Computed values

Crystal & Case & Functional & Remark & Minimum energy thermochemically required for the reaction at 0 K [eV] \\
\hline
gas-phase dissociative ionization e⁻ + SiMe2(OMe)2 → SiMe2(OMe)⁺ + OCH3 + 2 e⁻ & - & ωB97M-V//ωB97X-D3(BJ) & not checked against measurements & 11.05 \\
OCH$_{2}$CF$_{3}$⁻ + GaCl$_{2}$ fragmentation channel in DEA to gaseous GaCl$_{2}$(OCH$_{2}$CF$_{3}$) & - & PBE0-D3(BJ)//ωB97X-D3(BJ) & not checked against measurements & 1.21 \\
ionizing electron–In(NCO)$_{3}$ collision producing In(NCO)$_{2}$ + NCO⁺ + 2e in the gas phase & - & B2GP-PLYP-D3(BJ)//ωB97X-D3(BJ) & not checked against measurements & 15.33 \\
dissociative electron attachment to gas-phase AlF$_{2}$Br yielding AlFBr⁻ + F & - & CCSD(T)//ωB97X-D3(BJ) & not checked against measurements & 4.35 \\
Br⁻ production by DEA to gas-phase GeHBr with GeH as the neutral fragment & - & CCSD(T)//ωB97X-D3(BJ) & not checked against measurements & 0.13 \\
dissociative electron attachment to gas-phase CoCl$_{2}$(PH$_{3}$) yielding CoCl(PH$_{3}$)⁻ + Cl & - & ωB97M-V//ωB97X-D3(BJ) & not checked against measurements & 2.77 \\
gas-phase dipolar dissociation e⁻ + HfF$_{3}$(NH$_{3}$) → HfF$_{3}$⁻ + NH$_{3}$⁺ + e⁻ & - & B2GP-PLYP-D3(BJ)//ωB97X-D3(BJ) & not checked against measurements & 9.74 \\
gas-phase dissociative ionization e⁻ + SiMe2(tBu) → SiMe2 + tBu⁺ + 2 e⁻ & - & r²SCAN-D4//ωB97X-D3(BJ) & not checked against measurements & 9.07 \\
gas-phase dissociative electron attachment e⁻ + Ta(NtBu)F3 → Ta(NtBu)F2 + F⁻ & - & PBE0-D3(BJ)//ωB97X-D3(BJ) & not checked against measurements & 3.15 \\
gas-phase reaction e + SnH$_{2}$(SiH$_{3}$) → SnH(SiH$_{3}$)⁺ + H + 2e with rearrangement of the fragment ion & - & CCSD(T)//ωB97X-D3(BJ) & not checked against measurements & 9.53 \\
gas-phase ion-pair formation e⁻ + PEt2 → PEt⁻ + C2H5⁺ + e⁻ & - & ωB97M-V//ωB97X-D3(BJ) & not checked against measurements & 10.06 \\
dissociative ionization of gaseous B(SiCl$_{3}$)Cl$_{2}$ into B(SiCl$_{3}$)Cl + Cl⁺ + 2 e⁻ by electron impact & - & ωB97M-V//ωB97X-D3(BJ) & not checked against measurements & 18.13 \\
H⁻ production by DEA to gas-phase Si(O)H with SiO as the neutral fragment & - & PBE0-D3(BJ)//ωB97X-D3(BJ) & not checked against measurements & 0.46 \\
gas-phase ion-pair formation e⁻ + Mo(NtBu)2(OH)2 → Mo(NtBu)2(OH)⁺ + OH⁻ + e⁻ & - & B2GP-PLYP-D3(BJ)//ωB97X-D3(BJ) & not checked against measurements & 9.46 \\
dissociative electron ionization of gaseous As(CF$_{3}$)$_{2}$ to CF$_{3}$, rearranged As(CF$_{3}$)⁺ and 2e⁻ & - & B2GP-PLYP-D3(BJ)//ωB97X-D3(BJ) & not checked against measurements & 10.99 \\
gas-phase dissociative ionization e⁻ + Ge(OH)(acac) → Ge(acac) + OH⁺ + 2 e⁻ & acac: acetylacetonato & ωB97M-V//ωB97X-D3(BJ) & not checked against measurements & 17.43 \\